DFT results

* GeSi<sub>2</sub> (No. 156): PET-OMat-S (machine-learned potential) volume per atom 21.4 Å³ per atom
* W<sub>2</sub>Ta<sub>2</sub>Se<sub>3</sub>Te<sub>5</sub> (No. 156): rev-vdW-DF2 D<sub>calc</sub> 9.125 g cm⁻³, mean nearest-neighbor separation 2.675 Å, unit cell dimension a 3.519 Å, c 27.23 Å, avg. NN distance at the Ta site (6 neighbors) 2.698 Å
* Ag<sub>3</sub>Cu<sub>3</sub>Sn<sub>2</sub> (No. 25), +2% (001) biaxial strain: r2SCAN maximum first-shell bond length around tin 3.083 Å, strain perpendicular to the (001) plane -2.298 %
* ScInGa2O6 (R3): SevenNet-l3i5 (machine-learned potential) (remark: without LO-TO splitting) top zone-centre optical mode 625 cm-1